DFT results

Calculations on a neutral Ag vacancy (site 3 of 4) in Ag9Zn2Al (space group P4/mmm) (24-atom cell) with LDA yield a density of states within about 0.4 eV of the Fermi energy of 0.292 states/eV per atom.
With optB88-vdW, we obtain for Cu_W in WRh₃ (space group P6₃/mmc, #194) (on 1 of 6 sublattice sites) (remark: doubtful: it includes the strain energy of another functional's geometry) a ΔE_sub of 1.2 eV.
With optPBE-vdW, we obtain for a slab cut parallel to the (001) plane of ScZr₈ (approximately 9 Å thick, with Hf on the outermost Sc sites) a work function of 4.1 eV.
With N12, we obtain for a neutral Cu vacancy (9-fold site) in MgLaCu (space group P-62m) (27-atom cell, from the pure elements) (remark: doubtful: it includes the strain energy of another functional's geometry) a ΔE_f of 0.7 eV.
Calculations on TiCu₂(10-10) (space group P6/mmm, #191) (14.5 Å slab) with r²SCAN yield a density of states within about 0.2 eV of the Fermi energy of 0.752 states/eV per atom.
Calculations on V5Mo3 (space group P4/mmm) with GGA-PBEsol yield a lowest Γ-point phonon frequency excluding acoustic modes (imaginary reported as negative) of 36.64 cm-1.
With r²SCAN, we obtain for ZnCd7S2Se4Te2 (space group Imm2) a hole eff. mass (directional harmonic avg.) of 0.234 m_0 and an enthalpy of mixing ΔH_mix from the Amm2 end members Cd₄SSe₂Te and Zn₄SSe₂Te of 22.82 meV per atom.
With r2SCAN+D3(BJ)-ATM, we obtain for neutral V_Sb in GaAl₃As₂Sb₂ (space group P-4m2, #115) (simulation box of 32 atoms) (remark: doubtful) a total spin magnetic moment of the cell of 0.481 μ_B and a highest spin magnetic moment among all atomic sites of 0.064 μ_B.
Calculations on tetragonal strontium hafnate (space group I4/mcm, #140) with HISS yield a calculated largest gap near E_F of 6.570 eV and a calculated HOMO-LUMO energy gap ΔE_HL of 6.570 eV. In experiments on SrHfO3 (cubic perovskite, Pm-3m), the band gap is 6.1 eV.
With LDA, we obtain for In_Ge (site 1 of 3) in La₂Ni₃AlGe₄ (space group C222, #21) (on 1 of 12 sublattice sites) (remark: doubtful: it includes the strain energy of another functional's geometry) a ΔE_sub of 0.7 eV.
Calculations on Ni₂Pt₂TiSi₃ (space group P2, #3) with HSE (remark: doubtful: it includes the strain energy of another functional's geometry) yield a formation energy of -0.5 eV/atom.
Calculations on a slab cut parallel to the (100) plane of PdZrSb₂ (~8 Å thick, indexed on the ordered crystal's axes, outermost Sb replaced by Sn) with HSE yield a calculated bandgap energy of 0.0 eV.
Calculations on the (10-10) surface of rhombohedral BaBiO3 (space group R-3) (7.1 Å film) with HSE yield a calculated bandgap energy of 2.0 eV.
With HSE, we obtain for BaAg₂Zn₂(100) (space group I4/mmm, #139) (4.7 Å slab) (remark: doubtful: it includes the strain energy of another functional's geometry) a surface energy σ of 0.6 J m-2.
Calculations on neutral V_S (site 3 of 4) in Cd₆ZnS₇ (space group I-4m2, #119) (simulation box of 28 atoms) with HSE yield a mean outward NN displacement Δr around the defect of -0.234 angstrom and a maximum change in position of a host atom of 0.792 angstrom.
With MACE-MPA-0 (machine-learned potential), we obtain for Na2Cu2CrTe4 (space group C2/m) a volume of 25 A^3/atom.
Calculations on Ta₄RhCo(101) (space group P4/mcc, #124) (5.8 Å slab) with r²SCAN yield a surface energy σ of 2.8 J m-2.
Calculations on a neutral Bi-on-Mg antisite in Na3Mg2BiO6 (space group C2/m) (36-atom cell, from the pure elements) with PET-OMat-S (machine-learned potential) yield a ΔE_f of 4.6 eV.
Calculations on NaAlSe₂(010) (space group C2/c, #15) (4.4 Å slab) with GGA-PBEsol yield a calculated E_g^dir of 3.132 eV.
With HSE, we obtain for Au_Pt in IrPtCuAl (space group F-43m, #216) (on 1 of 8 sublattice sites) a density of states within about 0.4 eV of the Fermi energy of 0.229 states/eV per atom.
With HSE, we obtain for NbFeNi₂ (space group I4/mmm, #139) a calculated bandgap energy of 0.0 eV.
Calculations on Sc₃AuAl₂(110) (space group P4/mmm, #123) (9.6 Å slab) with AM05 yield a work function of 3.3 eV.
Calculations on a slab cut parallel to the (100) plane of Rh₂Ge (approximately 11 Å thick, with Au on the outermost Rh sites) with optB86b-vdW yield a density of states within about 0.2 eV of the Fermi energy of 0.734 states/eV per atom.
Calculations on the (101) surface of CuAlSe2 (space group P42/m) (4.2 Å film) with LDA yield an ionization potential of 5.3 eV.
With vdW-DF-cx, we obtain for IrPt₃Ge₄ (space group Pm, #6) a density of states within about 0.4 eV of the Fermi energy of 0.278 states/eV per atom.
Calculations on Sc₃RhNi₂SiGe₂ (space group Amm2, #38) with MS0 yield a density of states within about 0.4 eV of the Fermi energy of 0.478 states/eV per atom.
Calculations on Fe₂NiAs (space group I4/mmm, #139) with r²SCAN yield a density of states within about 0.2 eV of the Fermi energy of 0.362 states/eV per atom, an average band velocity magnitude at E_F of 4.872 10⁵ m/s, an electron spin polarization in an energy window around E_F of -8.34 % and a highest spin magnetic moment among all atomic sites of 2.890 μ_B.
Calculations on La₃Pt₂NiSn₃(10-10) (space group P-62m, #189) (19.7 Å slab) with GGA-PBEsol yield a surface energy σ of 1.2 J m-2.
With WC, we obtain for La₆Pt₄CuAuIn₆ (space group P-62m, #189) a calculated bandgap energy of 0.0 eV.
Calculations on a slab cut parallel to the (110) plane of YZr₂Ga (~8 Å thick, indexed on the ordered crystal's axes, outermost Zr replaced by Ta) with GGA-PBEsol yield a work function of 3.5 eV.
With r²SCAN, we obtain for ordered PbSe₀.₇₅Te₀.₂₅ (space group Imm2, #44) a volume of 31 A^3/atom.
Calculations on neutral V_Se (site 2 of 2) in Y₆SiAs₂Se₃ (space group C2/m, #12) (36-site supercell, all Δμ = 0 relative to the elemental phases) with GGA-PBEsol yield a ΔE_f of 4.3 eV.